Computed values

When Ga5Zr3 (space group Cmcm) is calculated with r2SCAN+SOC (remark: doubtful: it includes the strain energy of another functional's geometry), the formation enthalpy is -0.7 eV atom⁻¹. We ran GGA-PBEsol on Na4SeS3 (space group P3m1) and found that its electron band mass is 0.42 m_e. We ran r²SCAN on the (001) AlTi2O5 surface (space group Cmcm) (9.7 Å film) and found that its N(E) within ~0.2 eV of E_F is 0.471 states/eV per atom. We ran HSE on a neutral Vac_O center in TlRuTeO6 (space group P312) (27-atom cell, from the pure elements) (remark: doubtful: it includes the strain energy of another functional's geometry) and found that its formation energy E_f is 2.0 eV. When WNbTa2C4 (space group P4mm) is calculated with v2-sregTM, the theoretical electronic band gap is 0.0 eV. When the (11-20) surface of Ru5Ni3 (space group P3m1) (6.6 Å film) is calculated with HSE (remark: doubtful: it includes the strain energy of another functional's geometry), the surface energy γ is 3.1 J/m². When Te substituting for As (next to 2 Ga and 2 In) in In2GaAlAs4 (space group P-4m2) (1 in 16) is calculated with HSE, the theoretical maximum gap around the Fermi energy is 0.863 eV and the theoretical HOMO-LUMO gap is 0.000 eV. We ran HSE06+D3 on SiTe2 (silicon ditelluride) (space group P21/c) and found that its theoretical minimum vertical band gap is 2.038 eV.